dissociation of Si$_3$H$_8$* into SiH$_3$SiHSiH$_3$* and H* on the Si-terminated (112) surface of tetragonal MoSi$_2$ precovered with 16.9 Si/nm², in-plane cell area 1.24 nm² by harmonic transition-state theory on r2SCAN+rVV10//rev-vdW-DF2 (remark: the same calculation in rev-vdW-DF2 missed its lab check on clean surfaces' barriers; the surface itself rearranges; the layer rearranges into a lower form than its reference; the layer has a lower arrangement that the search missed; counts from the reactant's rearranged layer) => log10 k$_{fwd}$ (s⁻¹) at 200 °C 7.4, log10 k$_{fwd}$ (s⁻¹) at 300 °C 8.1, log10 k$_{fwd}$ (s⁻¹) at 400 °C 8.6, base-10 logarithm of the per-site reverse rate constant in s⁻¹ at 300 °C and unit coverages -5.1
Al(CH$_3$)Cl(a) → Al(CH$_3$)(a) + Cl(a) on the Al-terminated (110) face of Al$_3$Ta by harmonic transition-state theory on optB88-vdW//rev-vdW-DF2 (remark: the same calculation in rev-vdW-DF2 missed its lab check on barriers) => log10 k$_{fwd}$ (s⁻¹) at 200 °C 8.4, log10 k$_{fwd}$ (s⁻¹) at 300 °C 9.4, log10 k$_{fwd}$ (s⁻¹) at 400 °C 10.1, base-10 logarithm of the per-site reverse rate constant in s⁻¹ at 300 °C and unit coverages 13.1
CH$_2$NCH$_2$* → CH$_2$NCH* + H* on Ir(111) by harmonic transition-state theory on rev-vdW-DF2 (remark: this method missed its lab check on barriers) => log10 k$_{fwd}$ (s⁻¹) at 200 °C 9.0, log10 k$_{fwd}$ (s⁻¹) at 300 °C 9.7, log10 k$_{fwd}$ (s⁻¹) at 400 °C 10.2, base-10 logarithm of the per-site reverse rate constant in s⁻¹ at 300 °C and unit coverages 6.5
CH$_3$N* -> CH$_3$* + N* on PtSi(011) with Si termination, in the b < a < c setting by harmonic transition-state theory on r2SCAN+rVV10//rev-vdW-DF2 (remark: the same calculation in rev-vdW-DF2 missed its lab check on barriers; the surface itself rearranges) => log10 k$_{fwd}$ (s⁻¹) at 200 °C -12.3, log10 k$_{fwd}$ (s⁻¹) at 300 °C -7.9, log10 k$_{fwd}$ (s⁻¹) at 400 °C -4.8, base-10 logarithm of the per-site reverse rate constant in s⁻¹ at 300 °C and unit coverages -10.5
reaction Al(Me-amd)Cl2* → Al(Me-amd)Cl* + Cl* on Al-terminated RuAl(100), Me-amd: N,N'-dimethylacetamidinate by harmonic transition-state theory on RPBE//rev-vdW-DF2 => log10 k$_{fwd}$ (s⁻¹) at 200 °C 9.0, log10 k$_{fwd}$ (s⁻¹) at 300 °C 9.8, log10 k$_{fwd}$ (s⁻¹) at 400 °C 10.3, base-10 logarithm of the per-site reverse rate constant in s⁻¹ at 300 °C and unit coverages 12.7, log10 of the reactive sticking coefficient at 300 °C -3.7
CHNH$_2$* → NH$_2$* + CH* on Cu(111) by harmonic transition-state theory on r2SCAN+rVV10//rev-vdW-DF2 (remark: the same calculation in rev-vdW-DF2 missed its lab check on barriers) => log10 k$_{fwd}$ (s⁻¹) at 200 °C -0.1, log10 k$_{fwd}$ (s⁻¹) at 300 °C 2.0, log10 k$_{fwd}$ (s⁻¹) at 400 °C 3.5, base-10 logarithm of the per-site reverse rate constant in s⁻¹ at 300 °C and unit coverages 4.2
SiH decomposition (SiH* → H* + Si*) over Br-modified Mo(110) with 6.2 Br adatoms per nm², in-plane cell area 1.12 nm² by harmonic transition-state theory on rev-vdW-DF2 (remark: this method missed its lab check on clean surfaces' barriers) => log10 k$_{fwd}$ (s⁻¹) at 200 °C 8.8, log10 k$_{fwd}$ (s⁻¹) at 300 °C 9.6, log10 k$_{fwd}$ (s⁻¹) at 400 °C 10.2, base-10 logarithm of the per-site reverse rate constant in s⁻¹ at 300 °C and unit coverages 8.7
reaction Ti(CH3CH(CH3)O)4(NH2)* + H* → Ti(CH3CH(CH3)O)3(NH2)* + CH3CH(CH3)OH* on N/Ti-terminated TiN(100) by harmonic transition-state theory on r2SCAN+rVV10//rev-vdW-DF2 (remark: the same calculation in rev-vdW-DF2 missed its lab check on barriers; the saddle is only one stage's, and another may be higher; the barrier may be too low, as DFT didn't follow the whole path; DFT didn't follow the whole path) => common logarithm of the rate constant of the forward reaction in s⁻¹ per site, at 200 °C and unit coverages -6.3, common logarithm of the rate constant of the forward reaction in s⁻¹ per site, at 300 °C and unit coverages -2.8, common logarithm of the rate constant of the forward reaction in s⁻¹ per site, at 400 °C and unit coverages -0.3, base-10 logarithm of the per-site reverse rate constant in s⁻¹ at 300 °C and unit coverages 2.4